formula & space group & system & method & remark & result \\
\hline
m-ZrO$_{2}$ & - & Mg$_{Zr}$-V$_{O}$ associate, charge -1, spin 1/2, on the O site with 3 Zr at a mean 2.09 Å, about C1 symmetry, nucleus: O with 4 Zr at 2.16 to 2.28 Å, 2.23 Å from the atom with the most spin & r2SCAN on HSE06 geometries & - & e²qQ/h for ¹⁷O -0.59 MHz; N↑ − N↓ in the atom's Voronoi cell 0.011 electrons \\
Mg→Al substitution (Mg in place of Al) at the Σ3 (111)[1$\bar{1}$0] symmetric tilt GB in CsCl-structure IrAl & - & most compressed Al substitutional site, solute coverage 1/0.62 nm⁻² & r2SCAN & not checked against measurements & segregation energy relative to a substitutional site in bulk IrAl (negative = favorable segregation) 0.55 eV \\
monoclinic HfO$_{2}$ & - & Ta$_{Hf}$-H$_{i}$ associate, charge +1, spin 1/2, about C1 symmetry, nucleus: H with 1 O at 0.98 Å and 1 Ta at 2.35 Å, part of the defect, 2.35 Å from the atom with the most spin & r2SCAN on HSE06 geometries & this charge is never the stable one & ¹H isotropic hyperfine coupling constant 21.8 MHz; electron–nuclear dipolar coupling A$_{dip}$ of ¹H (A∥ = A$_{iso}$ + 2A_dip) 4.60 MHz; N↑ − N↓ in the atom's Voronoi cell 0.021 electrons \\
gaseous Ni(CO)3(CNMe) & - & name: tricarbonyl(methyl isocyanide)nickel & ωB97M-V//ωB97X-D3(BJ) & not checked against measurements; the double hybrid and the other functionals disagree & adiabatic electron affinity EA_ad (anion fragments into a weakly bound complex) 0.20 eV \\
reaction Ir(EtCp)(chd)* + O* → Ir(EtCp)* + cyclo[CH(O)CHCH2CH2CHCH]* on Ir(111) precovered with 7.4 O per nm² & - & 1.61 nm² cell, chd: 1,3-cyclohexadiene & harmonic transition-state theory on optB88-vdW//rev-vdW-DF2 & the same calculation in rev-vdW-DF2 missed its lab check on clean surfaces' barriers; includes a transfer of charge that depends on the cell, and is probably overstated; an adsorbed state may be short-lived; DFT didn't follow the whole path; may be too fast, as any rise to the separated fragments isn't counted & 200 °C forward rate constant per site at unit coverages, log10(k/s⁻¹) -2.2; 300 °C forward rate constant per site at unit coverages, log10(k/s⁻¹) 0.3; 400 °C forward rate constant per site at unit coverages, log10(k/s⁻¹) 2.0 \\
(101)-oriented alpha-cristobalite SiO$_{2}$ with 4.9 Q3 Si-OH surface sites per nm² & - & band of the symmetric Si-C stretch of CH3 bonded to Si (mixed with the symmetric Si-O stretch of O bonded to two Si; one mode per cell) at the reacting site before the step O-SiMe3* + MgCp2 → O-Mg(C5H5)* + Si(C5H5)Me3 (earlier: SiMe3(NMe2) binds at O-H and loses NMe2 as HNMe2), 1.6 nm² surface cell & PBEsol & such values missed their lab check in r2SCAN+rVV10; less sure, as it couples to atoms that were held & harmonic vibrational frequency 586 cm⁻¹ \\
reaction Cu(P(CH3)3)(Cp)* → Cu(P(CH3)3)* + (Cp)* on Al-terminated θ-CuAl2(001) precovered with 3.3 (Cp) per nm² & - & supercell area of 1.83 nm² & harmonic transition-state theory on rev-vdW-DF2 & this method missed its lab check on clean surfaces' barriers; the barrier may be far too high, as the path may not begin at the reactant's lowest pose; the surface itself rearranges; the layer rearranges into a higher form than its reference, and a lower one may exist; the search may have missed a lower arrangement of the layer; any barrier to entering the layer is left out; may be too fast, as any rise to the separated fragments isn't counted & log10(reaction probability per collision from the gas) at 300 °C, site blocking by the layer ignored -5.2 \\
(0001) surface of β-Si$_{3}$N$_{4}$ covered with NH$_{2}$ (6.0 nm⁻²) and NH (6.0 nm⁻²) & - & reaction N-H* + Nb(OEt)5 → N-Nb(OEt)4* + EtOH (first ligand exchange), cell area 1.50 nm² & RPBE//r2SCAN+rVV10 & r2SCAN+rVV10 missed its lab check on barriers & activation energy from the adsorbed state 0.85 eV; E$_{TS}$ relative to the separated reactants 1.73 eV; reverse activation energy relative to the adsorbed products 0.25 eV; largest energy rise from any state to any later state along the reaction coordinate, including product desorption 1.73 eV \\
gaseous Zr(NMe2)(OH) & - & name: (dimethylamido)(hydroxo)zirconium & binary-encounter-Bethe (BEB) theory on G0W0 levels//ωB97X-D3(BJ) & not checked against measurements; a ground state's spin is unsure; spin-contaminated & total electron ionization (EI) cross-section maximum 17.2 Å²; electron energy E$_{max}$ at peak ionization cross section 68 eV \\
isolated Pt adatom at a close-packed step edge of Ni(100) & - & - & r2SCAN+rVV10 & this method missed its lab check on metal adatoms & atomic adsorption energy at the ascending step edge, relative to the free atom (negative if bound) -6.249 eV \\
H-passivated Si(001)-(2×1) with +3.0% biaxial in-plane strain & - & reaction BH3(g) + H* → BH2* + H2(g) (exchange with a surface group; the two bonds swap partners) at a surface Si atom, 2.51 nm² supercell & r2SCAN+rVV10 & not checked against measurements; a higher saddle may lie on the way; the saddle covers only a later part of the step; the saddle covers only part of the step & reverse activation energy from the adsorbed products 0.06 eV \\
SiO$_{2}$/GaN (polar faces) & - & O vacancy (charge +2; 2.5 Å into the amorphous SiO2 from the interface at the Ga face (0001) of GaN; nearest its centre are Si at 2.1 Å, O at 2.3 Å and O at 2.4 Å) in a stack & PBEsol on HSE06 geometries & atoms' shifts narrowly missed their lab check; one small model of the interface; a bond of the stack has broken; this charge may be bound only by the small cell & defect-induced chemical shift of the gallium 2p binding energy (initial state, one atom, lower-valued of 2 environments at 3.8 Å from the defect centre) 0.62 eV; initial-state ΔBE(Ga 2p) due to the defect (single atom, higher ΔBE of 2 site types 3.8 Å from defect center) 0.73 eV; O 1s ΔBE due to the defect (initial state, single atom, r = 3.8 Å from the defect centre) 0.89 eV; Ga 2p ΔBE due to the defect (initial state, single atom, r = 3.9 Å from the defect centre) 0.83 eV; Si 2p ΔBE due to the defect (initial state, single atom, r = 4.0 Å from the defect centre) 0.70 eV \\
AlN(10$\bar{1}$0) fully covered with Al–OH and N–H groups (one adsorbate per top-layer Al or N) & - & band of the antisymmetric Hf-N stretch of N bonded to two C and Hf (mixed with the rock of CH3 bonded to N; skeletal bend at N bonded to two C and Hf; 2 modes per cell) at the reacting site after the step O-H* + Hf(NMe2)4 → O-Hf(NMe2)3* + HNMe2, 0.9 nm² surface cell & r2SCAN+rVV10 & not checked against measurements; noisy force constants; the product may have lower forms & integrated IR absorption intensity per cell, polarised along the surface normal 3.3 km/mol \\
amorphous indium zinc oxide with an atomic In:Zn ratio of 5:1 & - & H atom (of a hydroxyl; nearest O at 0.973 and 2.41 Å; its O has In at 2.24 Å (which has 6 O), In at 2.30 Å (6 O), In at 2.32 Å (5 O)) at interstitial H (charge -1; as a hydroxyl; nearest metals In at 2.6 Å, In at 3.0 Å, In at 3.0 Å, In at 3.3 Å and In at 3.3 Å) & LAK on r2SCAN geometries & such values missed their lab check, which had only other elements; a learned potential made the glass; the structure isn't a minimum in HSE06; it may ionize in a larger cell; metals trap two of the electrons, and in HSE06 such forms are almost never as stable as charge +1; includes a lasting rearrangement of the glass & ²H quadrupolar coupling constant (C_Q) 0.279 MHz; quadrupolar asymmetry 0.01 \\
EI fragmentation LaCl$_{3}$(CO) + e⁻ → [CO]⁺ + LaCl$_{3}$ + 2e⁻ (gas phase) & - & - & r2SCAN-D4//ωB97X-D3(BJ) & not checked against measurements & thermochemical threshold E$_{th}$(0 K) 14.32 eV \\
ZrF$_{4}$($\bar{1}$11) in the β phase & - & reaction Zr* + 4 F* + 2 H(Me2amd)(g) → Zr vacancy + ZrF2(Me2amd)2(g) + 2 HF(g) (Me2amd = N,N'-dimethylacetamidinate) at a top Zr atom (originally bonded to 6 F), 1.80 nm² supercell & RPBE//r2SCAN+rVV10 & r2SCAN+rVV10 missed its lab check on which materials etch & overall reaction energy, normalised to the number of atoms removed 1.94 eV \\
hydroxylated anatase TiO2(001), with 4.7 terminal OH per nm² & - & surface O atom (bonded to Ti, and to Ti of the adsorbate; level with the adsorbate-free surface's top heavy atom; one of 2 alike) beside the adsorbed product of the step (O)2TiCl2* + H2O → (O)2TiCl(OH)* + HCl (earlier: TiCl4 binds at O-H and loses Cl as HCl, then the grafted group loses Cl as HCl to another O-H), coverage 0.78 per nm² & r2SCAN+rVV10 & the real surface's full reconstruction is left out; the product may have lower forms & r(O-Ti) 1.80 angstrom; interatomic distance of the O-Ti bond (substrate to adsorbate) 1.78 angstrom \\
zircon-type HfSiO$_{4}$ & - & Ti$_{Hf}$-Y$_{Hf}$ associate, charge 0, spin 1/2, about C1 symmetry, nucleus: Hf with 8 O at 2.08 to 2.69 Å, 4.74 Å from the atom with the most spin & PBEsol on HSE06 geometries & - & N↑ − N↓ in the atom's Voronoi cell 0.002 electrons \\
bare rutile SnO2(110) & - & etch step CCl4(g) → CCl3 (near the surface, with no covalent bond to it) + Cl (on 1 Sn), where the CCl3 is held as a cation (CCl4 breaking its C-Cl bond), 1.29 nm² cell & transition-state theory on RPBE//r2SCAN+rVV10 & not checked against measurements; sensitive to the slab's thickness & log10(r/s⁻¹) for barrier crossing per vacant site from the gas at 1 Torr and 250 °C -5.0; log10(r/s⁻¹) for barrier crossing per vacant site from the gas at 1 Torr and 600 °C -2.2 \\
wurtzite-structure AlN containing 16.7 at.% magnesium and 16.7 at.% titanium relative to total cations & - & Al$_{32}$Mg$_{8}$Ti$_{8}$N$_{48}$ SQS (one configuration), (0001) film strained biaxially by -3%, homogeneous +P to -P or reverse switching through the layered hexagonal structure & r2SCAN & the same calculation in r2SCAN+rVV10 missed its lab check; real films switch at far lower fields & intrinsic coercive field for forward switching, from the steepest slope of the energy path 40.6 MV/cm; homogeneous-switching coercive field from the path's steepest slope, backward 39.3 MV/cm \\
Mo$_{3}$Si & Pm$\bar{3}$n & He at a vacancy trap on the Si sublattice & r2SCAN+rVV10 on rescaled r2SCAN geometries & not checked against measurements & log₁₀ c$_{v}$ for 50% He trapping at 100 °C (c$_{v}$ in vacancies per host atom) -45.3; log₁₀ c$_{v}$ for 50% He trapping at 400 °C (c$_{v}$ in vacancies per host atom) -25.6; log₁₀ c$_{v}$ for 50% He trapping at 800 °C (c$_{v}$ in vacancies per host atom) -16.4 \\
single-layer HfS$_{2}$ stacked on polar single-layer CuGaP$_{2}$Se$_{6}$ & - & HfS$_{2}$(√3×√3)/polar layer(1×1), interlayer twist 30°, polar layer strained to commensurability, its Cu side at the interface, its dipole toward the interface & rev-vdW-DF2 with spin-orbit coupling & not checked against measurements & VB offset (positive when the HfS$_{2}$ edge lies above the polar layer's) -0.944 eV; energy of the highest HfS$_{2}$ valence state with respect to the vacuum underneath the polar layer -6.612 eV; conduction band offset ΔE$_{c}$ (HfS$_{2}$ minus polar layer) -0.679 eV; HfS$_{2}$ conduction band edge position versus the vacuum level outside the polar layer's bottom surface -5.499 eV \\
Zn atom occupying an W site in amorphous W$_{36}$Si$_{14}$N$_{50}$ & - & mean value over the sites sampled & r2SCAN & not checked against measurements; a learned potential made the glass; the glass settled further at some sites & site-substitution energy against elemental bulk Zn and W -0.01 eV \\
SiHCl$_{3}$* → SiHCl$_{2}$* + Cl* on the Ni-terminated (100) surface of δ-Ni$_{2}$Si (b < a < c setting) with 2.9 CH$_{2}$CHCH$_{2}$/nm² preadsorbed & - & supercell area of 1.05 nm² & harmonic transition-state theory on optB88-vdW//rev-vdW-DF2 & the same calculation in rev-vdW-DF2 missed its lab check on clean surfaces' barriers; the layer rearranges into a higher form than its reference, and a lower one may exist; a pose with a barely broken bond is lower; an adsorbed state may be short-lived; the barrier may be too high, as the path starts above the reactants' lowest state & base-10 logarithm of the forward reaction rate constant in s⁻¹ at 200 °C 7.3; base-10 logarithm of the forward reaction rate constant in s⁻¹ at 300 °C 8.2; base-10 logarithm of the forward reaction rate constant in s⁻¹ at 400 °C 8.8 \\